{"compound": "TaPt8", "space_group": "I4/mmm", "method": "optB88-vdW", "calculated band gap [eV]": 0.00}